First-principles data

orthorhombic GaAlSe3 (Pmm2) ((2,2) superlattice) was studied in HSE06 hybrid DFT, where its crystal density equals 4.333 g cm⁻³, its mean NN distance equals 2.373 Å, its unit-cell edge length a equals 3.859 Å, its unit cell dimension b equals 11.69 Å, its lattice constant c equals 11.33 Å and its avg. distance from Ga to its 4 NNs equals 2.429 Å.
tetragonal Cu3Ni (I4/mmm) was studied in r2SCAN meta-GGA, where its atomic volume equals 11 A^3/atom.
Within TM, cubic barium titanium sulfide (Pm-3m) (remark: doubtful: it includes the strain energy of another functional's geometry) is found to have a ΔEf of -1.8 eV per atom.
Within HSE06 hybrid DFT, orthorhombic SnCu2STe2 (Imm2) is found to have a computed VBM–CBM gap of 0.0 eV.
monoclinic VCoSe3 (P21/m) was studied in LAK, where its N(E) within ~0.4 eV of EF equals 0.506 states/eV per atom.
Within WC, hexagonal SnIr2Ge (P-6m2) ((1,1) superlattice) is found to have a ΔEf of -0.2 eV per atom.
tetragonal Zn4TeSSe2 (I-4) ((1,1) superlattice) was studied in GW (G₀W₀@HSE06) (remark: doubtful: differences from other cells or methods may come from unequal k-meshes, smearings or other settings), where its computed VBM–CBM gap equals 2.7 eV.
Within LAK, CeS2 (Fm-3m) is found to have a median optical transition energy of 2.434 eV.
hexagonal Ru2Hf2SiGe (P-6m2) ((2,2) superlattice) was studied in AM05, where its N(E) within ~0.4 eV of EF equals 0.658 states/eV per atom.
Within r2SCAN meta-GGA, orthorhombic BiAg2Sb (Pma2) ((2,2) superlattice) is found to have an avg. distance from Sb to its 12 NNs of 3.415 Å.
InAlPSb (P-4m2) was studied in GGA-PBEsol, where its atomic volume equals 27 A^3/atom.
Within DFT-LDA, tetragonal NiSiGe (P4/nmm) ((1,1) superlattice) is found to have an atomic volume of 14 A^3/atom.